First-principles data

## PtTeSe$_4$ (P$\bar{1}$), two-dimensional crystal, 3 layers
HSEsol results
electron affinity χ: 4.81 eV

## BaNCOI (Pnma), (001) surface, 11.8 Å film
r²SCAN results
electron affinity χ: 1.26 eV

## InAl3BAs5 (R3m), (11-20) surface, 7.9 Å film
r²SCAN results
electron affinity χ: 4.08 eV

## Ca2AgAuAs2 (P-6m2), (11-20) surface, 4.4 Å film
GGA-PBEsol results
electron affinity χ: 3.55 eV

## CaO$_2$ (010) (C2/c), 5.3 Å film
GGA-PBEsol results
electron affinity χ: 1.34 eV

## ZrSnS$_4$ (Cm), two-dimensional crystal, 2 layers
HSE06+D3 results
electron affinity χ: 6.06 eV

## UN2 (Fm-3m), (111) surface, 9.0 Å film
rSCAN results
electron affinity χ: 4.67 eV

## Cs$_3$K$_2$AuAs$_2$ (11$\bar{2}$0) (R$\bar{3}$m), 6.0 Å film
r²SCAN results
remark: doubtful: the result may have an error that comes from the set-up or the analysis
electron affinity χ: 1.40 eV

## Cs$_4$TlCl$_5$ (110) (I4), 22.7 Å film
DFT-LDA results
electron affinity χ: 1.32 eV

## RbAuC$_2$ (110) (P4/mmm), 15.8 Å film
r²SCAN results
electron affinity χ: 2.63 eV

## Pb$_2$CdI$_6$ (P$\bar{3}$1m), two-dimensional crystal, 2 layers
rev-vdW-DF2 results
electron affinity χ: 4.09 eV

## Ga$_3$N$_2$P (11$\bar{2}$0) (P3m1), 8.5 Å film
r²SCAN results
electron affinity χ: 4.30 eV

## Ag$_2$HgGeSe$_2$Te$_2$ (110) (Fmm2), 9.2 Å film
r²SCAN+rVV10 results
electron affinity χ: 4.31 eV

## CdZn3O4 (I-42m), (100) surface, 9.4 Å film
HSE results
electron affinity χ: 5.77 eV

## AlGeTe$_3$, neutral Al vacancy defect (VAl) in a sheet, 40-atom cell
HSE results
electron affinity χ: 5.44 eV

## Ta$_3$O$_7$F (010) (Cmmm), 5.3 Å film
DFT-LDA results
electron affinity χ: 3.80 eV

## Sr$_2$Ag$_2$ZrS$_5$ (010) (C2/m), 7.7 Å film
DFT-LDA results
electron affinity χ: 3.82 eV

## YSc4N5 (I4/m), (100) surface, 7.2 Å film
r²SCAN results
electron affinity χ: 2.56 eV

## ordered Cd$_{0.2}$Hg$_{0.6}$Zn$_{0.2}$Se (100) (Imm2), 8.5 Å film
GGA-PBEsol results
electron affinity χ: 4.61 eV

## Sr$_3$GeO (100) (Pnma), 10.6 Å film
GGA-PBEsol results
electron affinity χ: 1.89 eV

## KTlO2 (R-3m), (11-20) surface, 8.6 Å film
HISS results
electron affinity χ: 2.62 eV

## MgZnTe2 (Pna21), (010) surface, 8.9 Å film
PBEsol+D3(BJ) results
electron affinity χ: 3.00 eV

## Pb$_3$SnSe$_2$Te$_2$ (010) (Cm), 6.6 Å film
r²SCAN results
electron affinity χ: 3.90 eV

## PbHfO$_3$ (110) (C2/m), 3.7 Å film
HSE results
electron affinity χ: 1.63 eV

## LiBaGaP$_2$ (001) (C2/m), 8.3 Å film
r²SCAN+D3(BJ) results
electron affinity χ: 2.11 eV

## ordered Cd$_{0.25}$Hg$_{0.5}$Zn$_{0.25}$S (11$\bar{2}$0) (P3m1), 8.1 Å film
HSEsol results
electron affinity χ: 4.25 eV

## ordered In$_{0.25}$Ga$_{0.5}$Al$_{0.25}$P (11$\bar{2}$0) (P3m1), 5.9 Å film
GGA-PBEsol results
electron affinity χ: 4.58 eV

## ordered Mg$_{0.25}$Zn$_{0.75}$Se$_{0.25}$Te$_{0.75}$ (010) (Cm), 10.7 Å film
DFT-LDA results
electron affinity χ: 3.92 eV

## ordered In$_{0.2}$Al$_{0.8}$Sb (100) (I$\bar{4}$m2), 4.4 Å film
rev-vdW-DF2 results
electron affinity χ: 3.86 eV

## AgBS2, (001) film, about 9 Å thick (on the ordered crystal's own axes), with Te for the outermost S
HSE12 results
electron affinity χ: 3.74 eV

## ordered In$_{0.5}$Ga$_{0.5}$S$_{0.5}$Se$_{0.5}$ (100) (Pmn2$_1$), 3.9 Å film
HSE results
electron affinity χ: 4.20 eV

## VOCl (Pmmn), sheet, 2 layers
HSE results
remark: doubtful: this k-mesh is coarse for a metal
electron affinity χ: 4.67 eV